Calculations on Al-site Ir ($\mathrm{Ir_{Al}}$) in AlNi (space group Pm$\bar{3}$m, No. 221) with DFT-r2SCAN yield a partial charge on iridium from Bader analysis of -1.60 e, a μ(Ir) of 0 μB, an Ω$_{rel}$ of 1.9 Å^3, a nearest Ir–Ni separation of 2.59 Å and a nearest Ir–Al separation of 2.77 Å.
With DFT-r2SCAN, we obtain for interstitial Ir in amorphous GeO$_2$ (+1 charge state, average over supercells) (remark: a learned potential made the glass; a saddle is unconfirmed) a Bader atomic charge of Ir at the TS of the hop of 0.69 e, a total spin magnetic moment at the top of the migration barrier of 0.0 μB, a d$_{NN}$(Ir) at the migration transition state of 2.00 Å and a strain energy of the glass at the transition state of migration of 5.14 eV.
Calculations on interstitial Ir in amorphous GeS$_2$ (charge state +3, averaged over the lowest-energy site in each cell) with DFT-r2SCAN (remark: a learned potential made the glass; charge or spin leaves the guest in some cells; the guest binds to a flaw of the glass in some cells) yield an atoms-in-molecules (AIM) charge on Ir of 0.24 e and a total spin moment M$_{tot}$ of 0.0 μB.
With DFT-r2SCAN, we obtain for cleavage fracture on a (100) plane decorated with Ir_Cu substitutional defects in Cu (space group Fm$\bar{3}$m, No. 225) (iridium sheet concentration 3.92/nm², equivalent to 1 in every 4 primitive planar cells, neutral supercell, split at an interlayer distance of 1.79 Å and then relaxed, Ir on the exposed face) a partial charge on iridium from Bader analysis of -0.61 e, a nearest Ir–Cu separation of 2.526 Å and a height of iridium relative to the outermost substrate atom of -0.02 Å.
With DFT-r2SCAN, we obtain for B-site Ir ($\mathrm{Ir_{B}}$) in HfB$_2$ (space group P6/mmm, No. 191) a partial charge on iridium from Bader analysis of -1.84 e, a μ(Ir) of 0 μB, an Ω$_{rel}$ of 18.6 Å^3, a nearest Ir–B separation of 2.02 Å and a nearest Ir–Hf separation of 2.61 Å.
Calculations on Ir migration by the vacancy mechanism in HfN (space group Fm-3m) (on Hf's site, paired with a vacancy of Hf) with DFT-r2SCAN yield a Q$_{Bader}$(Ir), lowest-energy state of -0.14 e, a magnetic moment of the iridium atom in the minimum-energy configuration of 0 μB, a defect relaxation volume in the ground state of 3.2 Å^3 and a shortest Ir-N distance in the lowest-energy state of 1.99 Å.
With DFT-r2SCAN, we obtain for interstitial Ir in a bond-switching model of normal-density amorphous SiO$_2$ (0 charge state, average over supercells) (remark: the glass is a bond-switching model) a Bader atomic charge of Ir at the TS of the hop of -0.07 e, a total spin magnetic moment at the top of the migration barrier of 1 μB, a d$_{NN}$(Ir) at the migration transition state of 2.10 Å and a strain energy of the glass at the transition state of migration of 2.13 eV.
With DFT-r2SCAN, we obtain for interstitial Ir in amorphous La$_2$O$_3$ (charge state -1, averaged over the lowest-energy site in each cell) (remark: a learned potential made the glass; charge or spin leaves the guest in some cells; an electronic state is unsure) an atoms-in-molecules (AIM) charge on Ir of -0.24 e and a total spin moment M$_{tot}$ of 0.0 μB.